First-principles data

CdAg$_{2}$TlCl$_{8}$ (P2/m); r2SCAN+rVV10; magnetic moment: 0.0 Bohr magnetons per atom
Al$_{10}$Fe$_{2}$Sr (Cmcm); r²SCAN; magnetic moment: 0.0 Bohr magnetons per atom
Co$_{6}$Y$_{2}$La (P6/mmm); r²SCAN; magnetic moment: 0.0 Bohr magnetons per atom
MoO$_{5}$P (Cc); r2SCAN+U; magnetic moment: 0.0 Bohr magnetons per atom
Nb2Mn3Pt (P63/mmc); r²SCAN; magnetic moment: 0.0 Bohr magnetons per atom
IrCs$_{2}$Cl$_{2}$F$_{4}$ (I4/mmm); r2SCAN+rVV10; magnetic moment: 0.1 Bohr magnetons per atom
Pt$_{5}$Rh$_{4}$Fe$_{4}$ (I4/m); r²SCAN; magnetic moment: 1.4 Bohr magnetons per atom
YbSbI$_{6}$ (C2); r2SCAN+rVV10; magnetic moment: 0.0 Bohr magnetons per atom
Ce$_{2}$At$_{3}$Br$_{3}$ (P$\bar{6}$); r2SCAN+rVV10; magnetic moment: 0.0 Bohr magnetons per atom
NpOCl3 (P42/mnm); r2SCAN+rVV10; magnetic moment: 0.0 Bohr magnetons per atom
Bi6OsO12 (R-3); r²SCAN; magnetic moment: 0.0 Bohr magnetons per atom
NH4VO(PO4)·H2O (P21); r2SCAN+U+rVV10; magnetic moment: 0.1 Bohr magnetons per atom
Ir$_{6}$FeCr (P$\bar{6}$m2); r²SCAN; magnetic moment: 0.1 Bohr magnetons per atom
NiCoV (Cmcm); r²SCAN; magnetic moment: 0.0 Bohr magnetons per atom
CuTlCsCl$_{6}$ (C2); r2SCAN+U+rVV10; magnetic moment: 0.1 Bohr magnetons per atom
RuCo$_{3}$V$_{2}$ (Cmmm); r²SCAN; magnetic moment: 0.0 Bohr magnetons per atom